When Y₃Co₃In in No. 63 is calculated with DFT (r2SCAN), the density of states within about 0.4 eV of the Fermi level is 0.843 states/eV per atom, the spin polarisation near the Fermi level is -26.64 % and the largest spin moment on one atom is 1.317 μB.